First-principles data

When Cd2Hg2STe3 (space group P3m1) (-1% biaxial strain in the (0001) plane) is calculated with PBE0-1/3+SOC, the calculated band gap is 1.0 eV.

When AlFe4Si2V (space group #160) (R3m configuration, 25% heteroatomic pairs) is calculated with r²SCAN, the calculated band gap is 0.0 eV.

We ran PBEsol+DMFT on B2CoO6Pb (space group #148) and found that its calculated band gap is 1.5 eV.

We ran r²SCAN on CoPt2Si3Ti3 (space group #156) (biaxial ε∥ = +2%, (0001) plane) and found that its calculated band gap is 0.0 eV.